At the HISS level, the CdHg4SeTe4 (100) surface (Imm2) (9.1 Å film) shows a calculated smallest direct gap of 1.478 eV.